According to DFT (LDA), Ni2Ir2GeSi [P4/mmm] (remark: doubtful: it includes the strain energy of another functional's geometry) has a formation energy of -0.17 eV per atom.
According to PET-MAD-S 1.6 (machine-learned potential), NbPd2Au [R-3m] has a bulk modulus B_0 of 142 GPa.